[HSE] ScNb2Al4 (space group I4/mmm), on the lattice of ScW2Al4: calculated band gap = 0.0 eV
[HSE] Li2TlI3 (space group P-4m2), at 3 GPa: calculated smallest direct gap = 4.103 eV